Simulation summary

Mg$_{4}$SeTe$_{3}$ in R3m, rhombohedral, (11-20) face, thickness t = 8.9 Å by r²SCAN => electron affinity χ 3.0 eV
LiNbO3-type MgTiO3 in R3c by MACE-MPA-0+D3(BJ) (machine-learned potential) => Hill shear modulus 81.29 GPa, modulus of elasticity (Hill average) 209.1 GPa, elastic constant C$_{11}$ 307.6 GPa, elastic constant C$_{12}$ 122.7 GPa, elastic constant C$_{13}$ 91.58 GPa, elastic constant C$_{33}$ 252.6 GPa
LaZrAs in P4/nmm, tetragonal by LDA (VWN) => calculated E$_{g}$ 0.0 eV
Ti4Al in Imma, (100) surface, 4.4 Å film by r2SCAN+D3(BJ) => N(E) within ~0.2 eV of E$_{F}$ 2.011 states/eV per atom